DFT results

rhombohedral IrNiSi₄ [R3̄m, no. 166], Ge on the Si site (4-fold site), on 1 of 16 sublattice sites; PBEsol; substitution energy E_sub 0.62 eV
CrB-type ZrSi, Pb on the Si site, on 1 of 12 sublattice sites; r2SCAN+SOC; substitution energy E_sub 2.53 eV
tetragonal FeBi₂ [I4/mcm, no. 140], Sn on the Bi site, on 1 of 16 sublattice sites; PBEsol; substitution energy E_sub -0.40 eV
In2Ga4Te3S3, Bi substituting for Te (next to 3 Ga) in a sheet, 1 in 9; PBEsol (remark: doubtful); substitution energy E_sub 1.27 eV